DFT results

Task: estimate the SevenNet-0 (machine-learned potential) result for Zr$_3$Nb$_3$SiAs$_2$ (space group P-62m, No. 189).
Answer: volume 19 Å³/atom

Task: estimate the PET-OMAD-S (machine-learned potential) result for Zr₈CuRuRh₂ (space group I4/mmm, tetragonal).
Answer: volume 19 Å³/atom

Task: estimate the PET-OMat-S (machine-learned potential) result for SrMg$_6$In$_2$ (space group P4/mmm, No. 123).
Answer: volume 26 Å³/atom

Task: estimate the PET-OMAD-S (machine-learned potential) result for YIrZn (space group Cmcm, No. 63).
Answer: volume 18 Å³/atom

Task: estimate the DFT (r2SCAN) result for Sn$_2$Mg$_2$S$_3$Se (space group Pmm2, No. 25).
Answer: volume 29 Å³/atom

Q: What does hybrid DFT (HSE06) give for Sc$_2$Zr$_2$FeRuCo$_2$ (space group I4mm, No. 107)?
A: The volume is 16 Å³/atom.

Task: estimate the AM05 result for InAlPSb (space group Pmm2, No. 25) (at p = 1 GPa).
Answer: volume 27 Å³/atom

Task: estimate the r2SCAN+rVV10 result for ScZnRhO$_4$ (space group Imma, No. 74).
Answer: volume 11 Å³/atom

Task: estimate the DFT (r2SCAN) result for LaLuCu$_2$O$_2$S$_2$ (space group P4mm, No. 99).
Answer: volume 16 Å³/atom

Task: estimate the DFT (LDA) result for Hf$_3$ZrN (space group Pm-3m, No. 221).
Answer: volume 17 Å³/atom

Q: What does MS-B86bl give for TiFeCoSi (space group F-43m) (-0.75% biaxial strain in the (001) plane)?
A: The volume is 11 Å³/atom.

Q: What does DFT (PBEsol) give for ilmenite-type MnNiO3 (space group R-3) (-1% biaxial strain in the (0001) plane)?
A: The volume is 9 Å³/atom.

Task: estimate the DFT (PBEsol) result for ScAuO$_2$ (space group P6$_3$/mmc, No. 194).
Answer: volume 14 Å³/atom

Q: What does TPSS give for ZrTaNb$_2$N$_4$ (space group P3m1, No. 156)?
A: The volume is 11 Å³/atom.

Q: What does PET-OMAD-S (machine-learned potential) give for Ag2CdSiTe4 (space group I-42m)?
A: The volume is 31 Å³/atom.

Q: What does PET-OMat-S (machine-learned potential) give for KSbTe2 (space group R3m)?
A: The volume is 37 Å³/atom.

Q: What does TM give for HfFeIrIn (space group F-43m, No. 216)?
A: The volume is 16 Å³/atom.

Q: What does DFT (r2SCAN) give for WCoIr (space group Imm2, No. 44)?
A: The volume is 14 Å³/atom.

Q: What does r2SCAN+D3(BJ)-ATM+SOC give for InB3P2As2 (space group P3m1)?
A: The volume is 16 Å³/atom.

Task: estimate the AM05 result for double perovskite Ba$_2$ScTaO$_6$.
Answer: volume 14 Å³/atom

Task: estimate the DFT (r2SCAN) result for ordered MgAs$_{0.5}$P$_{1.5}$ (space group C2, No. 5).
Answer: volume 22 Å³/atom

Q: What does rev-vdW-DF2 give for BaPdZn$_2$Ge (space group Imm2, No. 44) (at p = 2 GPa)?
A: The volume is 21 Å³/atom.

Q: What does HSE12s+SOC give for PdPbF$_6$ (space group R-3, No. 148) ((0001) in-plane biaxial strain of -1%) (remark: doubtful: it relaxed to a cell whose proportions differ from the given one's by over 8%)?
A: The volume is 19 Å³/atom.

Q: What does DFT (LDA) give for TaAu$_3$ (space group P4/mmm, No. 123)?
A: The volume is 17 Å³/atom.